Calculated properties

## Zr<sub>2</sub>Ni intermetallic [I4/mcm, tetragonal], (1 0 1)-oriented surface, film 10.0 angstroms in thickness
r2SCAN results
remark: doubtful: it includes the strain energy of another functional's geometry
specific surface energy: 1.8 J/m^2

## tungsten molybdenum silicide WMo<sub>2</sub>Si<sub>6</sub> [C222, orthorhombic], (0 0 1)-oriented surface, film 19.7 angstroms in thickness
PW91 results
remark: doubtful: it includes the strain energy of another functional's geometry
specific surface energy: 1.9 J/m^2

## alpha-LiAlO2 [R-3m], (10-10) surface, 8.2 Å film
TPSS results
remark: doubtful: it includes the strain energy of another functional's geometry
specific surface energy: 3.5 J/m^2

## Sc2InN3 [Immm], (001) surface, 9.6 Å film
PET-OMAD-S (machine-learned potential) results
specific surface energy: 2.7 J/m^2

## hexagonal close-packed Re, (11-20)-oriented surface, film 5.5 angstroms in thickness
EAM (force field) results
specific surface energy: 2.9 J/m^2

## CrB-type NiB, (0 0 1)-oriented surface, film 6.0 angstroms in thickness
PBEsol results
remark: doubtful: it includes the strain energy of another functional's geometry
specific surface energy: 2.9 J/m^2

## Hg1 S1 Se1 Zn1 [P3m1, trigonal], (11-20)-oriented surface, film 4.0 angstroms in thickness
PET-MAD-S 1.6 (machine-learned potential) results
specific surface energy: 0.2 J/m^2

## hexagonal CdTe, (11-20)-oriented surface, film 6.9 angstroms in thickness
PBEsol results
specific surface energy: 0.3 J/m^2

## In5 N2 P3 [R3m, rhombohedral], (11-20)-oriented surface, film 3.9 angstroms in thickness
r2SCAN results
specific surface energy: 0.5 J/m^2

## Ga3AlN3P [Cm], (010) surface, 5.0 Å film
rev-vdW-DF2 results
remark: doubtful: it includes the strain energy of another functional's geometry
specific surface energy: 1.2 J/m^2

## ZnAs [Pbca], (010) surface, 7.3 Å film
PW91 results
remark: doubtful: it includes the strain energy of another functional's geometry
specific surface energy: 0.5 J/m^2

## zirconium oxide ZrO<sub>2</sub> [Pca2<sub>1</sub>, orthorhombic], (1 0 0)-oriented surface, film 10.6 angstroms in thickness
PBE results
specific surface energy: 1.1 J/m^2
measured: ZrO2 (monoclinic, P21/c): mean surface energy 2.9 J/m² (surface enthalpy, hydrated surface, averaged over facets, calorimetry on nanoparticles)

## Ru<sub>2</sub>CuAl intermetallic [Pmn2<sub>1</sub>, orthorhombic], (1 0 0)-oriented surface, film 6.5 angstroms in thickness
PBEsol results
specific surface energy: 1.9 J/m^2

## TaW<sub>6</sub> intermetallic [C2/m, monoclinic], (0 0 1)-oriented surface, film 7.0 angstroms in thickness
r2SCAN results
remark: doubtful: it includes the strain energy of another functional's geometry
specific surface energy: 4.1 J/m^2

## α-GaN, (10-10)-oriented surface, film 11.2 angstroms in thickness
r2SCAN results
remark: doubtful: it includes the strain energy of another functional's geometry
specific surface energy: 1.8 J/m^2

## gallium niobium oxide GaNbO<sub>4</sub> [C2/m, monoclinic], (0 0 1)-oriented surface, film 18.9 angstroms in thickness
CHGNet 0.3.0 (machine-learned potential) results
specific surface energy: 0.4 J/m^2